1. ordered Ba0.75Sr0.25Te (Pm-3m), +2% [110] uniaxial strain: DFT-LDA effective mass of electrons 0.29 mₑ